First-principles data

| Formula | Space group | Case | Theory | Remark | Result |
|---|---|---|---|---|---|
| aluminum-doped 4H-SiC with a doping concentration of 10^20.25 cm⁻³, annealed at 1200 °C after growth at 2000 °C, an anion share of 1 and a hydrogen pressure of 10^−1 bar | - | - | HSE06 with charged-cell correction | hydrogen from H2 or its compound with the anion, whichever gives it the lower chemical potential | E_A − E_V 0.213 eV |
| tetragonal Ir2LaAs2 | No. 129 | - | r2SCAN | - | heat of formation -0.90 eV/atom |
| CoIrGa2 | Fm-3m | (210) surface | RPBE | - | RPBE ΔE_ads(*H) -0.54 eV; RPBE ΔE_ads(*S) -1.23 eV; ΔE_H* − ΔE_S* (RPBE) 0.69 eV |
| crystal of MoS2 with niobium doping of 10^20.65 per cm³, thermally annealed at 600 °C following 600 °C growth at anion share 0.6 under hydrogen at 10^−3.5 bar | - | - | r2SCAN | hydrogen from H2 or its compound with the anion, whichever gives it the lower chemical potential | log10 of the hole concentration in cm⁻³ 20.65; E_A − E_V 0.0980 eV; log10 dopant solubility [cm^-3] 20.32; supersaturation Δμ 0.170 eV |